formula; symmetry; case; method; calculated ε(lowest unoccupied) − ε(highest occupied) [eV]
IrAs3 (iridium triarsenide); Im-3; -; GGA-PBEsol; 0.166
Pd3NiS4; P42/m; neutral Ni monovacancy (V_Ni), supercell of 32 atoms; r2SCAN+rVV10; 0.000
Li2Sb; P-62c; -; r2SCAN-L; 0.000
ScIn6GaN8; C2/m; neutral In monovacancy (V_In) (site 2 of 3), supercell of 32 atoms; GGA-PBEsol; 0.000